## Si-III, substitutional germanium atom, 1-in-64 replacement
hybrid DFT (HSE06) results
remark: doubtful: it includes the strain energy of another functional's geometry
energy of substitution: 0.24 eV

## Ca2IrRhGe4 (space group Amm2), Bi substituting for Ge (next to 1 Ge, 2 Ir and 1 Rh), 1 in 16
SevenNet-l3i5 (machine-learned potential) results
energy of substitution: 0.76 eV

## brownmillerite Sr2In2O5, substitutional titanium on the indium site (6-fold site), 1-in-8 replacement
SevenNet-0 (machine-learned potential) results
energy of substitution: -4.98 eV

## MoNi9Al2 (space group P4/mmm), substitutional zinc on the nickel site (site 3 of 4), 1-in-36 replacement
PET-OMat-S (machine-learned potential) results
energy of substitution: 0.17 eV

## MnCo2Ge (space group Fm-3m), In substituting for Ge, 1 in 8
DFT (PBEsol) results
energy of substitution: 1.28 eV

## HfTi4NbN6 (space group P4mm), V substituting for Hf, 1 in 4
DFT (r2SCAN) results
remark: doubtful
energy of substitution: 1.33 eV

## SrGa2Al (space group Pnma), Sn substituting for Al, 1 in 8
hybrid DFT (HSE06) results
energy of substitution: 0.00 eV

## TiMo3S5Se3 (space group Cm), substitutional indium on the molybdenum site (site 3 of 3), 1-in-6 replacement
HSE06+D3(BJ) results
energy of substitution: 3.65 eV

## Ni2B (space group I4/mcm), substitutional scandium on the nickel site, 1-in-16 replacement
optB88-vdW results
remark: doubtful: it includes the strain energy of another functional's geometry
energy of substitution: -0.50 eV

## Ta2W2Se7Te (space group Pm), Nb substituting for Ta (next to 5 Se and 1 Te), 1 in 4
PET-OMat-S (machine-learned potential) results
remark: doubtful: it includes the strain energy of another functional's geometry
energy of substitution: -0.16 eV

## LaAl4 (space group Immm), substitutional yttrium on the lanthanum site, 1-in-5 replacement
hybrid DFT (HSE06) results
energy of substitution: 0.71 eV

## TiS3 (space group P2_1/m), substitutional tellurium on the sulfur site (site 2 of 3), 1-in-24 replacement
r2SCAN+D3(BJ) results
energy of substitution: 0.95 eV

## Hf4SnSe8Te2 (space group P3m1), substitutional bromine on the tellurium site (site 1 of 2), 1-in-6 replacement
PET-OMAD-S (machine-learned potential) results
remark: doubtful: it includes the strain energy of another functional's geometry
energy of substitution: -0.96 eV

## HfZrCTe (space group P63mc), I substituting for Te, 1 in 8
DFT (r2SCAN) results
remark: doubtful
energy of substitution: 0.99 eV

## LiAlTe2 (space group I-42d), substitutional cadmium on the aluminum site, 1-in-16 replacement
DFT (r2SCAN) results
energy of substitution: 1.53 eV

## TiMo3S2Te6 (space group P3m1), substitutional arsenic on the tellurium site (site 1 of 6), 1-in-24 replacement
hybrid DFT (HSE06) results
remark: doubtful: it includes the strain energy of another functional's geometry
energy of substitution: 0.72 eV